[DD-r2SCAN] zinc-blende GaP (F-43m), O on P's site, net spin 1 μB at charge 0 and 0 μB at charge -1 (remark: such values missed their lab check): vertical emission energy for radiative capture of an electron by the defect in charge state 0 = 0.37 eV, Franck-Condon photoionization energy for electron release from charge -1 = 1.90 eV, E_em for hole capture at q = -1 (vertical, if radiative) = 0.45 eV, vertical optical ionization energy, hole to the valence band, initial charge state 0 = 1.98 eV
[r2SCAN] monoclinic HfO2, substitutional Au on the Hf site, net spin 1 μB at charge -4 and 0 μB at charge -5 (remark: it has rearranged away from the named sites; one charge is never the lowest (negative U); an unsure charge correction; the host also self-traps holes; such energies were too low in their lab check): E_em for hole capture at q = -5 (vertical, if radiative) = 2.29 eV